Computed values

When Ba$_5$BiSbO$_2$ (P4/mmm, tetragonal) is calculated with r2SCAN + spin-orbit coupling, the magnitude of the valence-band spin splitting is 0.00 meV, the valence-band spin-splitting strength α$_v$ is 0.00 eV Å, the spin-splitting energy ΔE (CB) is 0.00 meV and the conduction band spin splitting parameter α$_c$ is 0.00 eV Å.
We ran r2SCAN + spin-orbit coupling on TlAgF$_4$ (Cmmm, orthorhombic) and found that its magnitude of the valence-band spin splitting is 0.00 meV, its valence-band spin-splitting strength α$_v$ is 0.00 eV Å, its spin-splitting energy ΔE (CB) is 0.00 meV and its conduction band spin splitting parameter α$_c$ is 0.00 eV Å.